Q: What does r2SCAN+rVV10 give for the ligand transfer F* + AlCl(CH3)2 → Cl* + AlF(CH3)2, which hands Cl to a top Zr atom (originally bonded to 5 F and 3 O; already with 2 Cl in place of as many F) on fluorinated m-ZrO2(-111) with 18.0 F/nm² (1.33 nm² surface cell) (remark: the ligand ends on another atom; the starting surface has a lower form; the surface is metastable, as it has a lower form)?
A: The Cl-Zr distance of the target bond in the product is 4.33 angstrom.